ωB97M-V/SMD//B3LYP-D4 run on OH⁻-mediated Si–N bond breaking in the SiF3-NHSiH3 cluster model of silicon nitride in water, explicit solvation by 4 further H2O, 1 mol dm⁻³ etchant, associative mechanism as an alternative to the lowest route found (remark: this method missed its lab check; ωB97M-V's Si-N barriers are far below those from measured etch rates) finished: ΔG‡ at 25 °C (maximum rise in G from the reactants or any prior minimum) = 59.9 kJ mol⁻¹
ωB97M-V/C-PCM//B3LYP-D4 run on Si-Si oxidation step for SiGe in aqueous H2O2 (cluster model: SiF3-Si(SiH3)(GeH3)2), extra explicit H2O: 3, etchant: 1 mol/L, reaction type: multistep oxidation (remark: this method missed its lab check) finished: ΔG‡ at 25 °C (maximum rise in G from the reactants or any prior minimum) = 76.3 kJ mol⁻¹, log₁₀(k_TST/s⁻¹) per bond (25 °C, [etchant] = 1 M) = -0.6
r2SCAN-D4/SMD//B3LYP-D4 run on HF2⁻-induced splitting of the B–O bond in the borosilicate glass model B(OH)2-OSi(OH)3 under aqueous conditions, 2 extra explicit H2O, [etchant] = 1 M, associative pathway (remark: this method missed its lab check) finished: ΔG‡ at 25 °C (maximum rise in G from the reactants or any prior minimum) = 37.2 kJ mol⁻¹, log₁₀(k_TST/s⁻¹) per bond (25 °C, [etchant] = 1 M) = 6.3
PBE0-D3(BJ)/SMD//B3LYP-D4 run on wet-etch step in which F⁻, with NH4⁺ present, breaks the Si-Si bond of SiHF-Si on an edge of a ten-atom silicon cluster terminated by H (cluster model of the (100) Si face), in aqueous solution, explicit solvation by 3 extra waters, 1 molar etchant in preassociated form, associative channel, distinct from the lowest channel identified (remark: this method missed its lab check; rough, as a constrained structure stands in for a saddle) finished: ΔG‡ at 25 °C (maximum rise in G from the reactants or any prior minimum) = 70.0 kJ mol⁻¹
r2SCAN-D4/SMD//B3LYP-D4 run on attack of OH⁻, accompanied by N(CH3)4⁺, that cleaves the Si–Ge bond of Si(GeH3)3-GeH3 (a molecular model of SiGe) in water, 3 additional explicit water molecules, 1 M preassociated etchant, associative pathway (remark: this method missed its lab check; ωB97M-V's barriers for Ge and SiGe are far above those from measured etch rates) finished: ΔG‡ at 25 °C (maximum rise in G from the reactants or any prior minimum) = 59.9 kJ mol⁻¹, log10(k_Eyring/s⁻¹) per bond at 25 °C with 1 mol/L pre-associated etchant = 2.3
LC-ωPBE-D3(BJ)/SMD//B3LYP-D4 run on reaction of Zr(OH)3-NHZr(OH)3 (a model cluster for the oxidized zirconium nitride surface) with H2O2 in water that breaks the Zr–N bond without O–O cleavage, 3 extra explicit H2O, [etchant] = 1 M, incoming ligand coordinates to the metal first (remark: this method missed its lab check; the metal has fewer neighbors than in many solids, so may react far more easily than its film; the metal may hold too few waters; ωB97M-V's barriers on metals are below measured ones; forms with a further bridge, which can be much lower, were left out) finished: ΔG‡ at 25 °C (maximum rise in G from the reactants or any prior minimum) = 61.2 kJ mol⁻¹, log₁₀(k_TST/s⁻¹) per bond (25 °C, [etchant] = 1 M) = 2.1
r2SCAN-D4/SMD//B3LYP-D4 run on the aqueous oxidation of the Ge-Si bond of Ge(OH)3-SiH3 (a cluster model of SiGe) by H2O2 with F⁻, 3 further explicit waters, etchant at 1 mol/L, its parts already together, multistep oxidation (remark: this method missed its lab check; B3LYP-D4 and ωB97M-V disagree, so the saddle may be misplaced; ωB97M-V's barriers for Ge and SiGe are far above those from measured etch rates) finished: ΔG‡ at 25 °C (maximum rise in G from the reactants or any prior minimum) = 51.8 kJ mol⁻¹, log10(k_Eyring/s⁻¹) per bond at 25 °C with 1 mol/L pre-associated etchant = 3.7
LC-ωPBE-D3(BJ)/SMD//B3LYP-D4 run on wet-chemical oxidation of the Si-Si bond in the SiGe model cluster SiF3-Si(GeH3)3 by aqueous peracetic acid, 3 extra explicit H2O, [etchant] = 1 M, multistep oxidation, not the lowest path found (remark: this method missed its lab check) finished: ΔG‡ at 25 °C (maximum rise in G from the reactants or any prior minimum) = 61.8 kJ mol⁻¹
PBE0-D3(BJ)/SMD//B3LYP-D4 run on Si–Si bond cleavage in the silicon cluster model SiH(SiH3)(OH)-SiH3 by HF2⁻ in the presence of NH4⁺ in aqueous solution, explicit solvation by 3 extra waters, 1 molar etchant in preassociated form, associative channel, distinct from the lowest channel identified (remark: this method missed its lab check) finished: ΔG‡ at 25 °C (maximum rise in G from the reactants or any prior minimum) = 82.8 kJ mol⁻¹
LC-ωPBE-D3(BJ)/SMD//B3LYP-D4 run on Ti–O bond cleavage in Ti(OH)3-OTi(OH)3 (a cluster model of TiO2) by HF in aqueous solution, 4 extra explicit H2O, [etchant] = 1 M, incoming ligand coordinates to the metal first (remark: this method missed its lab check; the metal has fewer neighbors than in many solids, so may react far more easily than its film; the metal may hold too few waters; ωB97M-V's barriers on metals are below measured ones; forms with a further bridge, which can be much lower, were left out) finished: ΔG‡ at 25 °C (maximum rise in G from the reactants or any prior minimum) = 32.6 kJ mol⁻¹, log₁₀(k_TST/s⁻¹) per bond (25 °C, [etchant] = 1 M) = 7.1
ωB97M-V/SMD//B3LYP-D4 run on wet-etch step in which HF and H3O⁺ cleave the Si-O bond of Si(CH2OH)(OH)2-OSiH3, a cluster representing a low-κ film or a silane monolayer, in aqueous solution, 3 additional explicit water molecules, 1 M preassociated etchant, associative pathway (remark: this method missed its lab check) finished: ΔG‡ at 25 °C (maximum rise in G from the reactants or any prior minimum) = 47.3 kJ mol⁻¹, log10(k_Eyring/s⁻¹) per bond at 25 °C with 1 mol/L pre-associated etchant = 4.5
r2SCAN-D4/SMD//B3LYP-D4 run on Sn–O bond cleavage in Sn(OH)2F-OSn(OH)3 (a cluster model of SnO2) by OH⁻ in aqueous solution, 3 more waters included explicitly, 1 mol dm⁻³ etchant, proceeds by hydrolysis (remark: this method missed its lab check; the metal has fewer neighbors than in many solids, so may react far more easily than its film; the metal may hold too few waters; ωB97M-V's barriers on metals are below measured ones; forms with a further bridge, which can be much lower, were left out) finished: ΔG‡ at 25 °C (maximum rise in G from the reactants or any prior minimum) = 48.0 kJ mol⁻¹, log₁₀(k_TST/s⁻¹) per bond (25 °C, [etchant] = 1 M) = 4.4